- neodymium osmium antimonide (NdOs$_4$Sb$_{12}$) (Im$\bar{3}$, no. 204): r2SCAN Im ε$_{inter}$ at ħω = 3 eV 21, Im ε$_{inter}$ at ħω = 5 eV 13
- La4Rh3 (R-3m): r2SCAN Im ε$_{inter}$ at ħω = 3 eV 16, Im ε$_{inter}$ at ħω = 5 eV 8.6
- strontium lanthanum iridium germanide (SrLaIr$_2$Ge$_4$) (Amm2, no. 38): r2SCAN Im ε$_{inter}$ at ħω = 0.5 eV 47, Im ε$_{inter}$ at ħω = 0.75 eV 33, Im ε$_{inter}$ at ħω = 1 eV 26, Im ε$_{inter}$ at ħω = 1.25 eV 23, Im ε$_{inter}$ at ħω = 1.5 eV 18, Im ε$_{inter}$ at ħω = 2 eV 14
- intermetallic LaAuInGa$_2$ (Imm2, no. 44): r2SCAN Im ε$_{inter}$ at ħω = 3 eV 17, Im ε$_{inter}$ at ħω = 5 eV 6.6
- intermetallic CaAgZn$_2$ (Cmcm, no. 63): r2SCAN Im ε$_{inter}$ at ħω = 3 eV 6.0, Im ε$_{inter}$ at ħω = 5 eV 3.4
- Y$_3$AsTe$_2$ (C2/m, no. 12): r²SCAN+rVV10 Im ε$_{inter}$ at ħω = 3 eV 5.0, Im ε$_{inter}$ at ħω = 5 eV 9.6
- Sr$_2$Pt$_4$SbAs$_3$ (P$\bar{4}$m2, no. 115): r2SCAN Im ε$_{inter}$ at ħω = 3 eV 8.9, Im ε$_{inter}$ at ħω = 5 eV 7.8
- Sc2Mg2Hf (I4/mmm): r2SCAN Im ε$_{inter}$ at ħω = 0.5 eV 65, Im ε$_{inter}$ at ħω = 0.75 eV 42, Im ε$_{inter}$ at ħω = 1 eV 42, Im ε$_{inter}$ at ħω = 1.25 eV 35, Im ε$_{inter}$ at ħω = 1.5 eV 33, Im ε$_{inter}$ at ħω = 2 eV 21
- strontium iridium germanide (Sr$_2$IrGe$_2$) (C2/m, no. 12): r2SCAN Im ε$_{inter}$ at ħω = 3 eV 9.1, Im ε$_{inter}$ at ħω = 5 eV 6.7
- LaCr2C2 (I4/mmm): r2SCAN Im ε$_{inter}$ at ħω = 3 eV 9.9, Im ε$_{inter}$ at ħω = 5 eV 9.9
- zirconium platinum nitride (Zr$_4$PtN$_2$) (Cmcm, no. 63): r2SCAN Im ε$_{inter}$ at ħω = 0.5 eV 56, Im ε$_{inter}$ at ħω = 0.75 eV 45, Im ε$_{inter}$ at ħω = 1 eV 31, Im ε$_{inter}$ at ħω = 1.25 eV 26, Im ε$_{inter}$ at ħω = 1.5 eV 21, Im ε$_{inter}$ at ħω = 2 eV 16
- intermetallic ScZr$_8$ (I4/mmm, no. 139): r2SCAN Im ε$_{inter}$ at ħω = 0.5 eV 54, Im ε$_{inter}$ at ħω = 0.75 eV 36, Im ε$_{inter}$ at ħω = 1 eV 37, Im ε$_{inter}$ at ħω = 1.25 eV 30, Im ε$_{inter}$ at ħω = 1.5 eV 24, Im ε$_{inter}$ at ħω = 2 eV 17
- HfNb2Mo2 (Cmcm): r2SCAN Im ε$_{inter}$ at ħω = 0.5 eV 106, Im ε$_{inter}$ at ħω = 0.75 eV 52, Im ε$_{inter}$ at ħω = 1 eV 37, Im ε$_{inter}$ at ħω = 1.25 eV 27, Im ε$_{inter}$ at ħω = 1.5 eV 21, Im ε$_{inter}$ at ħω = 2 eV 24
- intermetallic Sr$_2$Pd$_4$InSn$_3$ (P$\bar{4}$m2, no. 115): r2SCAN Im ε$_{inter}$ at ħω = 3 eV 5.2, Im ε$_{inter}$ at ħω = 5 eV 5.9
- MnNiCuGa (F-43m): r2SCAN Im ε$_{inter}$ at ħω = 3 eV 9.2, Im ε$_{inter}$ at ħω = 5 eV 7.5
- nickel tin silicide (Ni$_6$Sn$_2$Si) (P$\bar{6}$2m, no. 189): r2SCAN Im ε$_{inter}$ at ħω = 0.5 eV 32, Im ε$_{inter}$ at ħω = 0.75 eV 27, Im ε$_{inter}$ at ħω = 1 eV 26, Im ε$_{inter}$ at ħω = 1.25 eV 33, Im ε$_{inter}$ at ħω = 1.5 eV 37, Im ε$_{inter}$ at ħω = 2 eV 22